Simulation summary

Compound; System; Method; Remark; Result
C interstitial near the interface of SiO2 on the (0001) and (000-1) faces of 4H-SiC, model 3; 0.6 Å into the amorphous SiO2 from interface 2, the C face, (000-1), of 4H-SiC against SiO2, bonded to 1 C + 1 O at charge +2, bonded to 1 C + 1 H + 2 Si at charge -2; TASK; "one site in one model; includes a wider rearrangement of the stack; the defect moves or rebonds away from this site; not converged with the cell's size; the same calculation in HSE06 missed its lab check"; "effective U for charge state +1 0.43 eV; effective U for charge state 0 1.18 eV"
interstitial H atom close to the interface between SiO2 and Si(001) (model no. 2); 7.0 Å into the Si from interface 2, bonded to 2 Si at charge +1, bonded to 1 Si at charge -1; TASK; "one site in one model; its depth differs with its charge; the same calculation in HSE06 missed its lab check"; effective U for charge state 0 0.00 eV